With r²SCAN+rVV10, we obtain for glassy Hf0.7Sc0.3O0.74N0.74 (remark: a learned potential made the glass; this method failed its lab check; its conductivities tend to be low) a Allen-Feldman thermal conductivity (600 K) of 0.944 W/(m K).
Calculations on glassy Ge21S65Te14 with r²SCAN+rVV10 (remark: a learned potential made the glass; this method failed its lab check; its conductivities tend to be low) yield a Allen-Feldman thermal conductivity (600 K) of 0.164 W/(m K).
Calculations on glassy Si70C17B13 (mass density 2.531 g cm⁻³) with r²SCAN+rVV10 (remark: a learned potential made the glass; this method failed its lab check; its conductivities tend to be low) yield a Allen-Feldman thermal conductivity (100 K) of 0.419 W/(m K), a Allen-Feldman thermal conductivity (150 K) of 0.587 W/(m K), a Allen-Feldman thermal conductivity (200 K) of 0.689 W/(m K), a Allen-Feldman thermal conductivity (250 K) of 0.752 W/(m K), a Allen-Feldman thermal conductivity (400 K) of 0.839 W/(m K) and a Allen-Feldman thermal conductivity (500 K) of 0.862 W/(m K).
Calculations on glassy 83SiO2–17ZnO (mol%) with r²SCAN+rVV10 (remark: a learned potential made the glass; the cells have voids; this method failed its lab check; its conductivities tend to be low) yield a Allen-Feldman thermal conductivity (100 K) of 0.422 W/(m K), a Allen-Feldman thermal conductivity (150 K) of 0.574 W/(m K), a Allen-Feldman thermal conductivity (200 K) of 0.680 W/(m K), a Allen-Feldman thermal conductivity (250 K) of 0.757 W/(m K), a Allen-Feldman thermal conductivity (400 K) of 0.895 W/(m K) and a Allen-Feldman thermal conductivity (500 K) of 0.947 W/(m K).